First-principles data

## cubic Rb2PmPuO6 (Fm-3m)
DFT (r2SCAN) results
first-neighbor distance r(Pu–O): 2.01 Å
first-neighbor distance r(Pm–O): 2.34 Å
first-neighbor distance r(Rb–O): 3.08 Å

## orthorhombic Ca3Ag2Au9 (Immm)
DFT (r2SCAN) results
closest Au–Au contact distance: 2.66 Å
first-neighbor distance r(Ag–Au): 2.85 Å
first-neighbor distance r(Ca–Au): 3.14 Å

## tetragonal Zr4NiCu (P4/mcc)
DFT (r2SCAN) results
closest Cu–Cu contact distance: 2.59 Å
closest Ni–Ni contact distance: 2.59 Å
first-neighbor distance r(Zr–Ni): 2.75 Å

## triclinic C16H16N2O2S (P-1)
r²SCAN+rVV10 results
first-neighbor distance r(H–N): 1.02 Å
first-neighbor distance r(C–H): 1.08 Å
first-neighbor distance r(C–O): 1.23 Å
first-neighbor distance r(C–N): 1.34 Å
closest C–C contact distance: 1.39 Å
first-neighbor distance r(C–S): 1.68 Å